Computed values

At the HSE06 ΔSCF on r2SCAN geometries level, interstitial nitrogen next to interstitial nitrogen in wurtzite AlN [P6_3mc, hexagonal] (charge 0, atom: Al with 6 N at 1.86 to 2.31 Å, 1.9 Å from the defect) (remark: such values missed their lab check, which had only other elements) shows a core-level Al 2p binding-energy shift (relative to the perfect crystal) of 0.22 eV.

According to r2SCAN ΔSCF, Cl on O's site next to interstitial O in alpha-Al2O3 [R-3c] (charge -1, atom: Al with 5 O at 1.79 to 2.04 Å and 1 Cl at 2.16 Å, 2.2 Å from the defect) (remark: such values missed their lab check, which had only other elements) has a core-level Al 2p binding-energy shift (relative to the perfect crystal) of -0.48 eV, an initial-state part of the Al 2p shift (relative to the perfect crystal) of -0.37 eV and a final-state (screening) part of the Al 2p shift (relative to the perfect crystal) of -0.11 eV.